With rev-vdW-DF2, we obtain for the reaction IrCp(CO)2* → IrCp(CO)* + CO* on Ir(111) precovered with 1.2 (Cp) per nm² (in-plane cell area 1.61 nm²) a breaking Ir-C bond distance at the TS of 3.52 Å, a magnitude of the imaginary vibrational wavenumber at the saddle point, slab kept rigid of 178 cm^-1, a net Bader charge of the adsorbate at the transition state of -0.50 e and a ΔZPE‡ (forward) of -0.02 eV.